Formula & System & Functional & Remark & Thermodynamic energy threshold E_thr at 0 K [eV] \\
\hline
dissociative electron ionisation of an isolated RhOCl2 molecule giving neutral RhOCl, Cl⁺ and 2 outgoing electrons & - & PBE0-D3(BJ)//ωB97X-D3(BJ) & not checked against measurements & 15.84 \\
the gas-phase dissociative ionization e⁻ + PH2F → PH2⁺ + F + 2 e⁻ & - & B2GP-PLYP-D3(BJ)//ωB97X-D3(BJ) & not checked against measurements & 14.46 \\
the gas-phase dissociative ionization e⁻ + PH(iPr) → P(iPr)⁺ (rearranged) + H + 2 e⁻ & - & ωB97M-V//ωB97X-D3(BJ) & not checked against measurements & 11.08 \\
the gas-phase dissociative electron attachment e⁻ + AlCl(AsH3) → Al(AsH3)⁻ + Cl & - & PBE0-D3(BJ)//ωB97X-D3(BJ) & not checked against measurements & 4.27 \\
gas-phase dissociative ionization e⁻ + Zn(SiMe3)2 → Zn(SiMe3)⁺ + SiMe3 + 2 e⁻ & - & B2GP-PLYP-D3(BJ)//ωB97X-D3(BJ) & not checked against measurements & 8.53 \\
the gas-phase dissociative ionization e⁻ + SnMe3 → SnMe2⁺ + CH3 + 2 e⁻ & - & r2SCAN-D4//ωB97X-D3(BJ) & not checked against measurements & 9.16 \\
I⁻ production by DEA to gas-phase GaClI2 with GaClI as the neutral fragment & - & B2GP-PLYP-D3(BJ)//ωB97X-D3(BJ) & not checked against measurements & -0.05 \\
electron-impact ion-pair formation from gas-phase ReO3 giving ReO2⁺ and O⁻ & - & ωB97M-V//ωB97X-D3(BJ) & not checked against measurements; a ground state's spin is unsure & 14.24 \\
gas-phase dissociative ionization e⁻ + GeMe3(NH2) → GeMe2(NH2)⁺ + CH3 + 2 e⁻ & - & B2GP-PLYP-D3(BJ)//ωB97X-D3(BJ) & not checked against measurements & 9.19 \\
the gas-phase dissociative electron attachment e⁻ + ZnEt(NiPr2) → ZnEt⁻ + NiPr2 & - & B2GP-PLYP-D3(BJ)//ωB97X-D3(BJ) & not checked against measurements & 2.37 \\
the gas-phase dissociative ionization e⁻ + C2H5F → CH2FCH2⁺ (rearranged) + H + 2 e⁻ & parent molecule: fluoroethane & CCSD(T)//ωB97X-D3(BJ) & - & 12.10 \\
the gas-phase ion-pair formation e⁻ + Mn(OH)(CO)3 → Mn(OH)(CO)2⁻ + CO⁺ + e⁻ & - & B2GP-PLYP-D3(BJ)//ωB97X-D3(BJ) & not checked against measurements; the double hybrid and the other functionals disagree; a ground state's spin is unsure & 15.16 \\
the gas-phase dissociative ionization e⁻ + Si(NH2)(OMe)3 → Si(OMe)3 + NH2⁺ + 2 e⁻ & - & PBE0-D3(BJ)//ωB97X-D3(BJ) & not checked against measurements & 15.83 \\
dissociative electron ionisation of an isolated CoCl3 molecule giving neutral CoCl2, Cl⁺ and 2 outgoing electrons & - & CCSD(T)//ωB97X-D3(BJ) & not checked against measurements; a large triples correction & 14.72 \\
gas-phase dissociative electron attachment e⁻ + V(NMe2)3 → V(NMe2)2⁻ + NMe2 & - & B2GP-PLYP-D3(BJ)//ωB97X-D3(BJ) & not checked against measurements; a ground state's spin is unsure & 2.91 \\
gas-phase ion-pair formation e⁻ + Ti(NEt2)2 → Ti(NEt2)⁻ + NEt2⁺ (rearranged) + e⁻ & - & B2GP-PLYP-D3(BJ)//ωB97X-D3(BJ) & not checked against measurements & 8.05 \\